Crystal & Method & Remark & Density [g/cm³] & Young's modulus [GPa] & Mean coordination & Mean bond length [Å] & Formation energy [eV/atom] \\
\hline
a-Ge$_{25}$Sb$_{25}$Se$_{50}$ & r²SCAN+rVV10 & a learned potential made the glass & 5.083 & 25.9 & 2.82 & 2.566 & -0.126 \\